- Na2CrO2 in P-3m1, wavelength: 633, thickness: 10: r2SCAN redness a* 25, yellowness b* 41, chroma C* 48, share of sunlight that a flat surface absorbs 49 %, transmittance of daylight through a film 10 nm thick 88 %, redness a* less yellowness b* -15
- YNb3O6 in P6322: r2SCAN (remark: without LO-TO splitting) highest zone-center phonon 714 cm⁻¹
- ThMn2Fe2P12 in C2/m, double counting: fixed, bands: r2scan, kelvin: 600: r2SCAN+DMFT at 600 K with a fixed double counting, paramagnetic, with an assumed rate for phonons resistivity at 600 K by DMFT 340 μΩ cm
- AgAlTeS in Cc: r2SCAN+rVV10, without spin-orbit coupling, over all directions electron effective mass 0.19 electron masses
- MgZnSi2P4 in P21: an optimally tuned hybrid (PBE-based) tuned share of exact exchange at short range 25.1 %, spread of the Wannier function that it's tuned on 2.94 Å²
- TiNb3O6 in R-3: r2SCAN mean linear thermal expansion at 300 K in the full quasi-harmonic approximation by r2SCAN 5.1 10⁻⁶/K, share of the positive part of the expansion at 300 K that modes with a negative Grüneisen parameter cancel, by r2SCAN 1 %
- Sc2OS in P63/mmc, (20-21) face: r2SCAN+rVV10 surface energy 1.4 J/m²
- Ni3InGe2 in P6/mmm, compare: mixture: RPBE against the same mixture relaxed again energy in RPBE above the mixture of its competing phases -16 meV per atom